At the PBEsol on HSE06 geometries level, a pair made of a Ge atom occupying an Al lattice site and a Li atom occupying an Al lattice site in wurtzite aluminum nitride (charge 0, spin 1/2, about Cs symmetry, nucleus: Al with 4 N at 1.87 to 1.90 Å, 1.89 Å from the atom with the most spin) shows a quadrupole coupling eQVzz/h of ²⁷Al of 4.19 MHz and a net spin on the atom (in its Voronoi cell) of 0.002 electrons.